DFT results

At the r2SCAN on HSE06 geometries level, vanadium (V, which isn't a vacancy) on Zr's site in monoclinic ZrO2 in P21/c (charge +2, spin 1/2, about C1 symmetry, nucleus: Zr with 7 O at 2.01 to 2.32 Å, 2.15 Å from the atom with the most spin) (remark: a lower, rearranged state exists) shows a net spin on the atom (in its Voronoi cell) of -0.013 electrons. At the HSE06 ΔSCF on r2SCAN+rVV10 geometries level, an O atom (in C3NiO3; bonded to C; one of 3 alike) of the adsorbed product of the step Ni(CO)4 → Ni(CO)3* + CO on (101) surface of α-cristobalite SiO2 with a single-silanol density of 4.9 nm⁻² (at a coverage of 0.61/nm²) (remark: not checked against measurements; the product may have lower forms) shows a core-level O 1s binding-energy shift (relative to O bonded to C in gaseous Ni(CO)4) of -1.06 eV.